First-principles data

[r2SCAN+rVV10 on rescaled rev-vdW-DF2 geometries] subsurface interstitial H under the Ru/Si-terminated CsCl-type RuSi(110) surface, most stable subsurface site at depths of 2.15 to 4.3 Å, 1.4 H per nm² (remark: the same calculation in rev-vdW-DF2 missed its lab check on pure metals): E_abs = E(host + H) − E(host) − ½ E(H2, gas) = 1.54 eV, energy referenced to hydrogen adsorbed on the surface = 1.82 eV
[HSE06-D3(BJ)//r2SCAN+rVV10] α-cristobalite SiO2(101) slab terminated by 4.9 single Si–OH groups per nm² of surface, etch step (*O)3SiCl + HCl(g) → (*O)2SiCl2 + *OH (HCl breaking the Si-O back bond), in-plane cell area of 1.63 nm²: theoretical band gap of the thin slab before the reaction step, including surface states = 7.70 eV, vacuum-aligned HOMO level of the starting slab = -9.13 eV, lowest unoccupied orbital energy of the initial slab on the absolute vacuum scale = -1.43 eV, theoretical E_gap (thin slab, incl. surface states, TS) = 6.44 eV, theoretical E_gap (thin slab, incl. surface states, products adsorbed) = 7.07 eV
[RPBE-D3(0) on r2SCAN+rVV10 geometries] one HF molecule on free-standing monolayer 1H-WS2 with two S vacancies, one in each face and as close as they can be (remark: r2SCAN+rVV10 missed its lab check on the few such cases measured; one such state, which may not be the lowest): energy relative to the free gas (dissociated and chemisorbed) = -0.31 eV
[r2SCAN meta-GGA] amorphous indium gallium zinc oxide with an atomic ratio of In:Ga:Zn = 2:2:1, In atom (bonded to 5 O at 2.03 to 2.19 Å), quenched structure 5, no defects (remark: such values missed their lab check, which had only other elements; a learned potential made the glass): indium-115 quadrupolar coupling C_Q = -225 MHz, η_Q = 0.57